Q: What does r2SCAN give for Cu3Zr2 [I4/mmm]?
A: The E_form is -0.12 eV per atom.

Q: What does r²SCAN+U+rVV10 give for V2AgO6 [P-1]?
A: The E_form is -1.78 eV per atom.

Q: What does r²SCANh give for Zn8CuCa7O16 [P1]?
A: The E_form is -2.21 eV per atom.

Q: What does PBEsol give for ZrSiTe [P4/nmm]?
A: The E_form is -0.88 eV per atom.

Task: estimate the r²SCAN+rVV10 result for Zn3BeTe4 [P21/m].
Answer: E_form -0.45 eV per atom

Q: What does r2SCAN give for GeSiSb2As2 [Pnma]?
A: The E_form is -0.03 eV per atom.

Q: What does r²SCAN+rVV10 give for Sn2Se3S [Pmmn]?
A: The E_form is -0.38 eV per atom.

Q: What does r2SCAN give for Al2RuCo2Te [P4/nmm]?
A: The E_form is -0.31 eV per atom.